Tetrakis(ethylmethylamido)hafnium adsorbed on bare amorphous HfO2 substrate (surface cell area 1.19 nm²) was studied in transition-state theory on rev-vdW-DF2//r²SCAN+rVV10 (remark: this method missed its lab check on desorption; crowded by its periodic images; one patch of a glass that a learned potential made; the adsorbed molecule has a nearly broken bond), where its Arrhenius desorption activation energy of the intact molecule at 250 °C equals 2.95 eV, its log10(k_des/s⁻¹) for molecular desorption at 150 °C equals -12.9, its log10(k_des/s⁻¹) for molecular desorption at 250 °C equals -6.1, its log10(k_des/s⁻¹) for molecular desorption at 350 °C equals -1.6 and its log10(k_des/s⁻¹) for molecular desorption at 450 °C equals 1.7. Within PBEsol ΔSCF on HSE06 geometries, an N atom (bonded to 4 Ga at 1.91 to 1.97 Å; 2.4 Å from the defect's centre; 6.1 Å into the GaN from the interface at the N face (000-1) of GaN) at interstitial H (charge -1; 5.5 Å into the GaN from the interface at the Ga face (0001) of GaN) in a stack of pseudomorphic Al0.25Ga0.75N layer on a GaN(0001) substrate (remark: atoms' shifts narrowly missed their lab check; one small model of the interface; the alloy is an ordered stand-in) is found to have a N 1s core-level shift relative to the same atom in the defect-free structure of -0.75 eV, a N 1s chemical shift due to initial-state effects, relative to the same atom in the defect-free system of -0.72 eV and a final-state component of the N 1s CLS vs. the same atom in the defect-free cell of -0.03 eV. Within rev-vdW-DF2 on r²SCAN+rVV10 geometries, the reaction Si-CH3 + H2O → Si-OH + CH4 of one molecule with one Si-CH3 bond in carbon-doped oxide (SiCOH) with one CH3 per Si (amorphous Si22C22O33H66 model) (one site picked for a low-lying TS, d(Si–C) = 1.84 Å, attacked Si bound to 3 O + 1 C, leaving C to 3 H + 1 Si, ∠Si–C–X = 111°, 111°, 112°) (remark: barely checked against measurements; the glass is a bond-switching model; probably about 0.2 eV too low, to judge by coupled cluster on molecules) is found to have a relative TS energy ΔE_TS (w.r.t. the gas-phase reactant and guest-free glass) of 1.46 eV and a ΔE‡ relative to the molecule's lowest minimum beside the bond of 1.83 eV. A Ga atom (with a share of the trapped electrons; neighbours O at 1.89 and 1.90 Å; H at 1.58 Å; nearest metal Ga at 2.40 Å; 1.3 Å from the defect) at an O vacancy holding one H (charge -1; as H on metal; the missing O was bonded to 2 Ga and 1 Zn; nearest metals Ga at 1.3 Å, Ga at 2.0 Å, Zn at 2.1 Å, Ga at 3.1 Å and Ga at 3.3 Å) in amorphous gallium zinc oxide with an atomic Ga:Zn ratio of 2:1 was studied in r²SCAN (remark: a learned potential made the glass; metals trap two of the electrons, and in HSE06 such forms are almost never as stable as charge +1), where its defect-induced increase in the s-electron population of the atom's sphere equals 0.14. initially clean GaN(10-10) with 9.1 adsorbed HF molecules per nm² (0.99 nm² supercell) was studied in r²SCAN+rVV10 (remark: a rebuilt layer, which a real surface needn't reach), where its N_broken (back bonds, per cell) equals 3. the protolytic elimination of CH4 from B(CH3)3 + HCOOH to form B(CH3)2(OCHO) in the gas phase was studied in r²SCAN-D4//ωB97X-D3(BJ), where its enthalpy of reaction at 298 K equals -110.3 kJ mol⁻¹. Within rev-vdW-DF2, HCO(ads) on Mo(111) (remark: this method missed its lab check) is found to have a ΔE_f (vs. CH4(g), H2O(g), H2(g)) of 0.75 eV. Within RPBE//PBE0-D3(BJ), the gas-phase reaction MeCpH → cyclo[C(CH2)CH2CHCHCH] + H (MeCpH: 1-methylcyclopentadiene) (remark: not checked against measurements) is found to have a reaction enthalpy at 298 K of 310.3 kJ mol⁻¹.